monoclinic ZrO2 [P21/c], C on O's site next to Si on Zr's site, charge +3, spin 1/2, on the O site with 3 Zr at a mean 2.09 Å, about C1 symmetry, nucleus: Zr with 7 O at 2.03 to 2.35 Å, 3.37 Å from the atom with the most spin by r2SCAN on HSE06 geometries → quadrupole coupling eQVzz/h of ⁹¹Zr -34.9 MHz, net spin on the atom (in its Voronoi cell) 0.011 electrons
the reaction CCHCH2CHCCHCHC* → CCHCHCHCCHCHC* + H* on Pt(111) by rev-vdW-DF2 (remark: not checked against measurements) → reaction energy (each species adsorbed separately) 0.18 eV
OH-terminated 4H-SiC(0001) (one OH per surface Si atom), band of the Si-O stretch of OH bonded to Si (3 modes per cell) at the reacting site before the step O-H* + SiMe3(NMe2) → O-SiMe3* + HNMe2, cell area 1.0 nm² by PBEsol (remark: not checked against measurements; an idealized termination) → infrared intensity (per cell, field normal to the surface) 84 km/mol
rupture of the Si-N bond of Si(OH)3-NHSi(OH)3 (cluster model of silicon nitride) in aqueous solution by the anion HO2⁻ with its O-O bond kept, 3 extra explicit H2O, [etchant] = 1 M, associative pathway by ωB97M-V/SMD//B3LYP-D4 (remark: this method missed its lab check; ωB97M-V's Si-N barriers are far below those from measured etch rates) → gas-phase electronic part of the Gibbs energy barrier at 25 °C 40.4 kJ/mol, continuum solvation part of the Gibbs energy barrier at 25 °C 9.9 kJ/mol, zero-point part of the Gibbs energy barrier at 25 °C -4.6 kJ/mol, thermal enthalpy part of the Gibbs energy barrier at 25 °C -3.1 kJ/mol, entropic (-TΔS) part of the Gibbs energy barrier at 25 °C 6.7 kJ/mol
amorphous mixed oxide of indium, gallium and zinc in the atomic proportions 1:2:1, Zn atom (neighbours O at 1.92, 1.95, 1.98 and 2.09 Å; nearest metal Ga at 3.07 Å; 2.68 Å from the defect) at an O vacancy with one H 3.4 Å away (charge 0; as H on metal; the missing O was bonded to 1 In, 2 Ga and 1 Zn; the metals nearest to the vacant site are In at 1.8 Å, Zn at 2.0 Å, Ga at 2.5 Å, Ga at 3.2 Å and Ga at 3.3 Å) by LAK on r2SCAN geometries (remark: not checked against measurements; a learned potential made the glass; the isotropic part lacks core polarization; this form is never the stable one in HSE06) → isotropic ⁶⁷Zn hyperfine coupling 16.0 MHz, principal ⁶⁷Zn hyperfine value (smallest in size) 14.6 MHz, principal ⁶⁷Zn hyperfine value (middle in size) 15.2 MHz, principal ⁶⁷Zn hyperfine value (largest in size) 18.3 MHz
sapphire (Al2O3), Be_{Al}, charge +2, spin 3/2, about C3 symmetry, nucleus: Al with 6 O at 1.85 to 1.97 Å, 1.92 Å from the atom with the most spin, mean of 3 alike by HSE06 (remark: the isotropic part lacks core polarization) → isotropic ²⁷Al hyperfine coupling a -5.56 MHz, axial ²⁷Al hyperfine coupling b (A∥ = a + 2b) 0.42 MHz
aqueous conversion of [TiO(C2H3NO2)(OH)2]²⁻ (distorted square pyramidal, singlet, ligand bound by 1 O on N and 1 carbonyl O) to [Ti(C2H3NO2)(OH)4]²⁻ (octahedral, singlet, ligand bound by 1 O on N and 1 carbonyl O), balanced by liquid water; ligand, in any protonation state: acetohydroxamate by r2SCAN-D4/SMD//B3LYP-D4 with no outer waters (remark: not checked against measurements) → standard Gibbs energy change at 25 °C 5.7 kJ/mol
gaseous MnH(CO)3, name: tricarbonylhydridomanganese by binary-encounter-Bethe (BEB) theory on G0W0 levels//ωB97X-D3(BJ) (remark: not checked against measurements; a ground state's spin is unsure) → peak total electron-impact ionization cross section 13.8 Å², electron energy at the peak of the ionization cross section 94 eV
amorphous Si3N4 terminated with 4.3 F and 4.3 NH per nm², surface Si atom (bonded to 3 N, and to O of the adsorbate; 1.7 Å below the adsorbate-free surface's top heavy atom) beside reacted O3 (split into O (on N) and O2 (on Si)), at a coverage of 0.86/nm² by HSE06 ΔSCF on r2SCAN+rVV10 geometries (remark: its lab check passed, but had no case like this; one small patch, and a learned potential made the glass; the surface is metastable, as it has a lower form; other products may be lower) → core-level Si 2p3/2 binding energy (from the vacuum level of the adsorbate-free surface, calibrated to one measured line) 107.20 eV, core-level Si 2p3/2 binding-energy shift (relative to the substrate's own line) 0.11 eV
Si-I, nearest-neighbor Bi_{Si}–C_{Si} pair, lowest-energy configuration for each charge state by HSE06 → transition level above valence band (0/-1) 1.00 eV, pressure coefficient of the transition level's height above the valence band (0/-1) -1 meV/GPa, pressure coefficient of the transition level's depth below the conduction band (0/-1) -16 meV/GPa
a free-standing (001) film of 6 cation layers cut from monoclinic (P21/c) HfO2, 2×1 cell, bare, doped with 1 Ca for Hf and 1 O vacancy per 53 Å² cell, dopants in the second cation layer by r2SCAN on r2SCAN+rVV10 geometries (remark: the same calculation in r2SCAN+rVV10 missed its lab check; includes a lasting rearrangement of the host; includes a move of the O vacancy to the surface) → segregation energy from the film's middle (negative if favorable) -0.832 eV per Ca
polar orthorhombic (Pca21) Hf0.5Zr0.5O2 with Sr on 3.12% of the cation sites and compensating vacancies on 1.56% of the O sites, clamped to the polar phase's (001) plane at +1% biaxial strain, in its own lowest orientation, one quasi-random Zr16Hf15SrO63 cell by r2SCAN+rVV10 (remark: not checked against measurements) → shortest edge of the pseudocubic cell 5.024 Å, middle edge of the pseudocubic cell 5.097 Å, longest edge of the pseudocubic cell 5.314 Å
a-SiO2 with OH coverage of 4.1 nm⁻², surface O atom (bonded to Si, and to Ti of the adsorbate; 0.5 Å below the adsorbate-free surface's top heavy atom; one of 2 alike) beside the adsorbed product of the step O-H* + O-TiBr3* → (O)2TiBr2* + HBr (earlier: TiBr4 binds at O-H and loses Br as HBr), at a coverage of 0.69/nm² by r2SCAN ΔSCF on r2SCAN+rVV10 geometries (remark: its lab check passed, but had no case like this; one small patch, and a learned potential made the glass; the surface is metastable, as it has a lower form; the product may have lower forms) → core-level O 1s binding energy (from the vacuum level of the adsorbate-free surface, calibrated to one measured line) 537.35 eV, core-level O 1s binding-energy shift (relative to the substrate's own line) -0.85 eV, initial-state part of the O 1s shift (relative to the substrate's own line) -0.04 eV, final-state (screening) part of the O 1s shift (relative to the substrate's own line) -0.81 eV
tetragonal Ru2Al3 [No. 139], lithium diffusing by the vacancy mechanism, substituting for Al, as a complex with a vacant Al site by optB86b-vdW on r2SCAN geometries (remark: not checked against measurements; an upper bound; activation energies built on it missed their lab check) → migration barrier (within the (001) plane) 0.76 eV, upper bound on the migration barrier (in all three dimensions) 2.59 eV, top of the highest hop in which the guest moves (above the lowest guest-vacancy pair) 0.28 eV
H loss from SiH2Br2* to give SiHBr2* and H* on the Si-terminated (10-11) facet of hexagonal-phase MoSi2 by RPBE//rev-vdW-DF2 (remark: not checked against measurements; the surface itself rearranges; a bond is so stretched that an adsorbate may be little more than its pieces) → reaction energy (each species adsorbed separately) -0.55 eV
Co(CO)4* dissociation to Co(CO)3* and CO* on Co–Si-terminated CoSi(100) with an adlayer of 20.5 Co atoms nm⁻², surface cell area 1.17 nm² by rev-vdW-DF2 (remark: this method missed its lab check on clean surfaces' barriers; the clean surface's value is doubtful) → energy of the transition state less that on the clean surface, both relative to the gas -1.72 eV
MoF6 on clean hexagonal La2O3(0001), coverage 0.83 per nm², reacted: split into MoOF5 (with O from the surface, on La) and F (on La), 1 Mo-F bond opened by r2SCAN+rVV10 (remark: not checked against measurements; other products may be lower) → reactive adsorption energy from the gas (negative if exothermic) -4.04 eV
HfZrO4 [Pc], Ta on Hf's site next to interstitial H, polar orthorhombic phase, Hf and Zr in alternate (001) planes, charge +1, spin 1/2, about C1 symmetry, nucleus: O with 1 Ta at 2.08 Å, 2 Zr at 2.13 to 2.26 Å and 1 Hf at 2.30 Å, 2.08 Å from the atom with the most spin by PBEsol on HSE06 geometries (remark: this charge is never the stable one) → isotropic ¹⁷O hyperfine coupling a 1.81 MHz, axial ¹⁷O hyperfine coupling b (A∥ = a + 2b) -2.11 MHz, quadrupole coupling eQVzz/h of ¹⁷O -1.48 MHz, net spin on the atom (in its Voronoi cell) 0.020 electrons
initially bare monoclinic HfO2(-111), then modified (O replaced by 2 Cl: 0.8 per nm²), recoil ejection of Hf from the surface, kick along the outward normal to the Hf atom, which has 5 Hf-O and 2 Hf-Cl bonds to the surface and lies 1.77 Å below the highest atom, 1.31 nm² cell at 0 K, one trajectory after a recoil of 25.53 eV, the departing fragment being the kicked atoms with any ligands that hung on them, less any that have broken away by r2SCAN molecular dynamics → kinetic energy of the departing fragment along the normal (at 9.94 fs) 23.72 eV, kinetic energy of the departing fragment along the normal (at 21 fs) 19.52 eV, kinetic energy of the departing fragment along the normal (at 33.33 fs) 15.19 eV, kinetic energy of the departing fragment along the normal (at 44.9 fs) 11.86 eV, kinetic energy of the departing fragment along the normal (at 61.12 fs) 7.61 eV, kinetic energy of the departing fragment along the normal (at 80.46 fs) 4.02 eV
Re-doped 2H-MoSe2 (P63/mmc) with 4.17% of Mo sites substituted (6.7×10²⁰ cm⁻³), layered crystal in bulk form, neutral dopant superlattice, r2SCAN+rVV10 cell parameters of the undoped host, SOC excluded by LAK on r2SCAN+rVV10 geometries (remark: the same calculation in HSE06 missed its lab check) → calculated change in the band gap (undoped host with as many electrons in jellium) 0.000 eV
surface reaction Mo((CH3)3CN)2Cl2(a) → Mo((CH3)3CN)2Cl(a) + Cl(a) on Mo(110) with a preadsorbed B density of 24.0 nm⁻², surface cell area 1.75 nm² by optB88-vdW//rev-vdW-DF2 (remark: the same calculation in rev-vdW-DF2 missed its lab check on clean surfaces' barriers; an adsorbed state may be short-lived; the barrier may be far too high, as the path may not begin at the reactant's lowest pose; the search may have missed a lower arrangement of the layer; no saddle was found on the path) → energy of the proposed path's top above the adsorbed reactant 0.95 eV
bare Ge(100), with buckled dimers (p(2×2)), Si atom (in I2Si; bonded to 2 I, and to Ge of the surface) of reacted SiI4 (split into I2Si (on Ge) and 2 × I (on Ge)), coverage 0.78 per nm² by r2SCAN+rVV10 (remark: other products may be lower) → shortest bond length Si-I 2.71 Å, longest bond length Si-I 2.74 Å, bond length Si-Ge (to the surface) 2.48 Å, height above the adsorbate-free surface's top heavy atom 2.0 Å
Ir(111) slab with a p(2×2) array of O adatoms in threefold fcc positions (¼ monolayer), Cl atom (bonded to Ir of the surface) of reacted MoCl5 (split into Cl4Mo (on Ir and O) and Cl (on Ir)), at a coverage of 0.98/nm² by r2SCAN ΔSCF on r2SCAN+rVV10 geometries (remark: not checked against measurements; other products may be lower) → core-level Cl 2p3/2 binding-energy shift (relative to Cl bonded to H in gaseous HCl, after adding the adsorbate-free surface's work function) -4.91 eV, initial-state part of the Cl 2p3/2 shift (relative to Cl bonded to H in gaseous HCl, after adding the adsorbate-free surface's work function) -0.39 eV, final-state (screening) part of the Cl 2p3/2 shift (relative to Cl bonded to H in gaseous HCl, after adding the adsorbate-free surface's work function) -4.52 eV
Fe in place of Ti at the 180° domain wall on (110) in tetragonal PbTiO3, with a and b clamped to SrTiO3, charge -1, defect at (0.5, 0.5, 0.5) of the non-polar parent's cell, one defect per 91 Å² of wall by r2SCAN+rVV10 (remark: not checked against measurements; uncorrected for its images' field, which can attract the wall) → binding energy to the wall (positive if they attract) 0.026 eV, size of its energy difference between the two domains 0.000 eV
amorphous In2O3, O atom (bonded to 4 In; 3.30 Å from the defect) at interstitial H (charge -1; as H on metal; nearest metals In at 1.9 Å, In at 2.0 Å, In at 2.8 Å, In at 3.3 Å and In at 3.6 Å) by HSE06 on r2SCAN geometries (remark: such values missed their lab check; a learned potential made the glass; usually not the lowest form at this charge) → quadrupole coupling C_Q of ¹⁷O 2.72 MHz
C-type Y2O3, nearest-neighbor Al_{Y}–Si_{Y} pair, charge 0, spin 1/2, on the Y site with 6 O at a mean 2.28 Å and the Y site with 6 O at a mean 2.28 Å, about C1 symmetry, nucleus: O with 4 Y at 2.23 to 2.29 Å, 4.26 Å from the atom with the most spin by r2SCAN on HSE06 geometries (remark: this charge is never the stable one) → quadrupole coupling eQVzz/h of ¹⁷O -1.07 MHz, net spin on the atom (in its Voronoi cell) 0.064 electrons
amorphous mixed oxide of indium, gallium and zinc in the atomic proportions 10:1:1, O atom (neighbours In at 2.00 Å (which has 5 O), In at 2.09 Å (5 O), In at 2.12 Å (6 O)), undefected host, quenched structure no. 7 by HSE06 ΔSCF on r2SCAN geometries (remark: not checked against measurements; a learned potential made the glass) → core-level O 1s binding-energy shift (relative to its element's mean in the defect-free film) -0.22 eV
strained H:Si(001)-2×1 (ε∥ = −3.0%), neutral S atom on Si's site, 2.22 nm² supercell by HSE06-D3(BJ)//r2SCAN+rVV10 (remark: a carrier lies partly on the slab's underside; includes a rearrangement of the surface; its electronic state is in doubt; its k-points omit Γ, so the gap may be too wide) → calculated gap of the thin slab with its surface states (with S in the ninth atomic layer) 0.38 eV, highest occupied level of the slab (with S in the ninth atomic layer, relative to vacuum) -3.95 eV, lowest unoccupied level of the slab (with S in the ninth atomic layer, relative to vacuum) -3.57 eV
substitutional indium on an iridium site in a-Ir45Ta55, mean of the per-site values by PBEsol on r2SCAN geometries (remark: not checked against measurements; a learned potential made the glass; some hops end in hardly any well; only 2 sites gave a value; sites were chosen for an easy hop of the host's atom) → barrier to hop into a neighbouring Ir vacancy 0.47 eV
Y/Ta co-substituted Pca2₁ HfO2 (Y on 6.25% of cation sites, Ta on 6.25% of cation sites), (001) layer under equibiaxial strain of -2%, one Hf28Y2Ta2O64 special quasi-random cell, domain-wall-free switching through Pbcm with oxygen displaced across the cation layers by LDA (remark: not checked against measurements) → switching barrier 139.4 meV per formula unit, energy of the reversed state relative to the start, with the dopants left in place 0.0 meV per formula unit, spontaneous polarization (half the charge switched along c) 67.4 μC/cm²
gaseous LaCl3(PH3), name: trichloro(phosphine)lanthanum by binary-encounter-Bethe (BEB) theory on G0W0 levels//ωB97X-D3(BJ) (remark: not checked against measurements) → total electron-impact ionization cross section at 100 eV 19.9 Å², total electron-impact ionization cross section at 200 eV 15.0 Å², total electron-impact ionization cross section at 500 eV 8.48 Å², total electron-impact ionization cross section at 1000 eV 5.05 Å²
wurtzite GaN, nearest-neighbor As_{N}–Be_{i} pair, charge +2, atom: Ga with 3 N at 1.89 to 2.02 Å, 1 As at 2.26 Å and 1 Be at 2.58 Å, 2.3 Å from the defect by r2SCAN ΔSCF (remark: such values missed their lab check, which had only other elements) → core-level Ga 2p binding-energy shift (relative to the perfect crystal) 0.88 eV, initial-state part of the Ga 2p shift (relative to the perfect crystal) 1.16 eV, final-state (screening) part of the Ga 2p shift (relative to the perfect crystal) -0.28 eV